Simulation summary

tetragonal NbSn (I4/mmm)
functional: PBEsol+DMFT
largest long-lived d-shell local moment in the paramagnetic state: 0.116 μB
max. instantaneous d moment: 1.729 μB
m*/m_band: 1.121

orthorhombic La3LuCo4Sn2 (Amm2), pressure: 3 GPa
functional: PBEsol+DMFT
largest long-lived d-shell local moment in the paramagnetic state: 0.400 μB
max. instantaneous d moment: 1.464 μB
m*/m_band: 1.573

tetragonal VNi2Ge (I4/mmm)
functional: PBEsol+DMFT
largest long-lived d-shell local moment in the paramagnetic state: 0.726 μB
max. instantaneous d moment: 1.984 μB
m*/m_band: 1.613

MgCrGaO4 (Imma)
functional: PBEsol+DMFT
remark: not the ground state
largest long-lived d-shell local moment in the paramagnetic state: 2.931 μB
max. instantaneous d moment: 3.066 μB

V2B (I4/mcm)
functional: PBEsol+DMFT
largest long-lived d-shell local moment in the paramagnetic state: 0.111 μB
max. instantaneous d moment: 1.812 μB
m*/m_band: 1.214

hexagonal Hf6VSb2 (P-62m), pressure: 1.5 GPa
functional: PBEsol+DMFT
largest long-lived d-shell local moment in the paramagnetic state: 0.281 μB
max. instantaneous d moment: 1.884 μB
m*/m_band: 1.069

cubic CuInC4N4 (P-43m)
functional: PBEsol+DMFT
largest long-lived d-shell local moment in the paramagnetic state: 0.005 μB
max. instantaneous d moment: 0.325 μB

cubic RuPtP (F-43m), (110) biaxial strain, ε = +0.5%
functional: PBEsol+DMFT
largest long-lived d-shell local moment in the paramagnetic state: 0.037 μB
max. instantaneous d moment: 1.462 μB
m*/m_band: 1.110